First-principles data

Sr on Ga's site in β-Ga2O3 (space group C2/m) (octahedral Ga site, charge -1) was studied in DFT-PBEsol, where its shortest Sr–O interatomic distance equals 2.25 angstrom, its bond-stretching force constant k between Sr and its nearest O neighbor equals 7.9 eV/Å², its strontium–oxygen separation for the 2nd to 3rd closest neighbouring oxygen atoms equals 2.30 angstrom, its k_stretch(Sr–O) for the 2nd–3rd closest O atoms to Sr equals 6.5 eV/Å², its d(Sr–O) for the 4th–6th nearest O atoms equals 2.41 angstrom and its radial spring constant between strontium and the 4th to 6th closest oxygen atoms equals 3.8 eV/Å².